1. gaseous SnF4(C2H4), name: (ethylene)tetrafluorotin: ωB97M-V//ωB97X-D3(BJ) energy change on geometry relaxation after vertical electron attachment to the neutral (anion breaks into loosely associated fragments) -1.25 eV